First-principles data

* unmodified copper (100), ordered monolayer of the alcohol C18H38O (R-OH → RO* + ½ H2, R = octadecyl), areal density 5.26 nm⁻², 2-molecule supercell: optB88-vdW on rev-vdW-DF2 geometries (remark: this kind of calculation missed its lab check; such changes were mostly too negative; noisy by about 0.05 eV) change in work function after coating (Δφ) -1.34 eV
* indium gallium oxide (amorphous, 1 In per 2 Ga), O atom (neighbours Ga at 1.84 Å (which has 4 O), Ga at 1.89 Å (5 O), Ga at 1.95 Å (4 O); 3.61 Å from the defect) at an O vacancy with one H 3.6 Å away (charge -1; as H on metal; the missing O was bonded to 1 In and 2 Ga; the metals nearest to the vacant site are In at 1.5 Å, Ga at 1.7 Å, In at 2.5 Å, Ga at 3.0 Å and Ga at 3.3 Å): r²SCAN (remark: not checked against measurements; a learned potential made the glass; metals trap two of the electrons, and in HSE06 such forms are almost never as stable as charge +1; without the cell's charged background, about 0.2 eV higher per unit of positive charge; with the core hole its sign may differ) ΔE_B(O 1s, initial state) with respect to the pristine-film O average -0.37 eV, initial-state chemical shift of the O 1s XPS binding energy from the same atom's defect-free value -1.13 eV
* polar Pca2₁ phase of HfO2 with 3.12 cat.% Sr and 6.25 cat.% Ta, zero stress, single Hf29Ta2SrO64 SQS, single domain, axis 1 ∥ long axis, axis 3 ∥ P (fluorite reference): r2SCAN+rVV10 (remark: not checked against measurements) C44 95 GPa, C55 95 GPa, C66 137 GPa
* β-Si3N4(0001) with 6.0 NH2 and 6.0 NH per nm², band of the Si-N stretch of NH2 bonded to Si (mixed with the motion of the slab's own bonds; one mode per cell) at the reacting site before the step N-H* + SiH2I2 → N-SiH2I* + HI, 1.5 nm² cell: r2SCAN+rVV10 fraction of the band's vibrational character from the assigned motion 79 %
* initially bare rutile TiO2(110), after replacing 3.5 O per nm² by S, cell area 1.15 nm²: r2SCAN+rVV10 (remark: from a provisional projection; sensitive to the slab's thickness) ICOHP(S-Ti), mean for added S bonded to 3 Ti -3.13 eV, average S–Ti ICOBI of added S atoms coordinated to 3 Ti 0.66
* amorphous InGaZnO_x (In/Ga/Zn molar ratio 1/2/1), O atom (neighbours Ga at 1.83 Å (which has 4 O), Ga at 1.87 Å (4 O), Zn at 1.93 Å (4 O)), defect-free quenched configuration #7: LAK ΔSCF on r2SCAN geometries (remark: not checked against measurements; a learned potential made the glass) O 1s core-level binding energy shift relative to the O average in the defect-free film 0.93 eV
* amorphous Ta2O5 between TiN(001) electrodes, Ta atom (bonded to 5 O at 1.94 to 2.23 Å and 1 N at 2.01 Å; 2.1 Å into the amorphous Ta2O5 from the electrode's outer plane) in a stack: LAK ΔSCF on r2SCAN geometries (remark: atoms' shifts narrowly missed their lab check; one small model of the interface; a final state screened by an electron from the metal, up to 1 eV under the poorly screened one; the oxide's binding energies are probably too high) offset of the solid's Fermi-referenced Ta 4f binding energy from the vacuum-referenced Ta 4f ionization energy of gaseous TaF5 -10.62 eV
* gas-phase formation of Sn(C2H5)(CH3)3 and Zn(C2H5)(CH3) from Sn(CH3)4 and Zn(C2H5)2 via ligand exchange: transition-state theory with Eckart tunneling on PW6B95-D3(BJ)//ωB97X-D3(BJ) (remark: not checked against measurements) decadic logarithm of the reaction rate constant in cm³ per molecule per second at 100 °C in the high-pressure limit -33.7, decadic logarithm of the reaction rate constant in cm³ per molecule per second at 200 °C in the high-pressure limit -29.8, decadic logarithm of the reaction rate constant in cm³ per molecule per second at 300 °C in the high-pressure limit -27.2, decadic logarithm of the reaction rate constant in cm³ per molecule per second at 400 °C in the high-pressure limit -25.4